First-principles data

ZrB2 (P6/mmm), Os interstitial migration / optB86b-vdW on r²SCAN geometries (remark: not checked against measurements) / activation energy for migration within the (001) plane: 3.20 eV / upper limit on the migration energy for diffusion in all three dimensions: 3.67 eV / energy of the true interstitial relative to the lowest-energy configuration, in which it occupies a host site: 2.73 eV / migration barrier for purely interstitial diffusion, without occupying a host lattice site: 0.57 eV